Simulation summary

With r²SCAN+rVV10, we obtain for a film of tetragonal AuI(001) on cubic AlP(110) an ideal work of separation (W$_{sep}$) of 0.201 J/m^2, a shortest film–substrate distance of 3.46 angstrom and an interface dipole (ID) of -0.113 eV. With r²SCAN+rVV10, we obtain for a film of cubic VN(100) on tetragonal BaNb$_7$O$_9$(001) an ideal work of separation (W$_{sep}$) of 2.26 J/m^2, a shortest film–substrate distance of 2.16 angstrom and a contact potential difference (CPD) of 0.676 eV. Calculations on a film of hexagonal MgB$_2$(10$\bar{1}$0) on tetragonal Na$_2$HgO$_2$(001), lattice match 4 with r²SCAN+rVV10 (remark: this method failed a lab check: work of separation) yield an ideal work of separation (W$_{sep}$) of 1.99 J/m^2. Calculations on a film of monoclinic AlNbO$_4$(001) on orthorhombic KCuO$_2$(110) with r²SCAN+rVV10 yield an ideal work of separation (W$_{sep}$) of 0.568 J/m^2, a shortest film–substrate distance of 2.01 angstrom and an interface dipole (ID) of 2.51 eV. Calculations on a film of MAX-phase Ti$_2$GaN(0001) on tetragonal CuAlS$_2$(101) with r²SCAN+rVV10 (remark: this method failed a lab check: work of separation) yield an ideal work of separation (W$_{sep}$) of 2.62 J/m^2. Calculations on a film of monoclinic MoTe$_2$(001) on cubic InAs(110) with r²SCAN+rVV10 (remark: this method failed a lab check: work of separation) yield an ideal work of separation (W$_{sep}$) of 0.253 J/m^2. With r²SCAN+rVV10, we obtain for a film of hexagonal Nb$_2$GaC(0001) on tetragonal WSi$_2$(001) an ideal work of separation (W$_{sep}$) of 4.84 J/m^2, a shortest film–substrate distance of 2.41 angstrom and a contact potential difference (CPD) of 0.134 eV. With r²SCAN+rVV10, we obtain for P63mc CdSe(10-10) on F-43m InP(111)B an ideal work of separation (W$_{sep}$) of 0.993 J/m^2, a shortest film–substrate distance of 2.48 angstrom and an interface dipole (ID) of 0.816 eV. With r²SCAN+rVV10, we obtain for Fd-3m ZrW2(100) on R-3m Bi2Te3(0001) (remark: this method failed a lab check: work of separation) an ideal work of separation (W$_{sep}$) of 2.66 J/m^2. With r²SCAN+rVV10, we obtain for a film of cubic LuMg(100) on tetragonal CoPt(001), lattice match 3 an ideal work of separation (W$_{sep}$) of 4.84 J/m^2, a shortest film–substrate distance of 2.75 angstrom and a contact potential difference (CPD) of -2.01 eV. With r²SCAN+rVV10, we obtain for a film of orthorhombic Sr$_2$Nb$_2$O$_7$(010) on cubic BeS(110) an ideal work of separation (W$_{sep}$) of 0.428 J/m^2, a shortest film–substrate distance of 1.61 angstrom and an interface dipole (ID) of -0.787 eV. With r²SCAN+rVV10, we obtain for a film of tetragonal Zr$_5$Te$_4$(110) on cubic CaO(100) (remark: this method failed a lab check: work of separation) an ideal work of separation (W$_{sep}$) of 0.641 J/m^2.